r2SCAN+rVV10 run on lithium and silicon co-doped GaN, hexagonal BN-like polymorph with planarity enforced, 8.33% and 16.7% of cation sites respectively, fully relaxed, single Ga36Si8Li4N48 SQS finished: mean Ga charge state from Bader partitioning, positive for electron loss = 1.70 e, mean Si charge state from Bader partitioning, positive for electron loss = 3.13 e, mean Li charge state from Bader partitioning, positive for electron loss = 0.88 e, mean N charge state from Bader partitioning, positive for electron loss = -1.87 e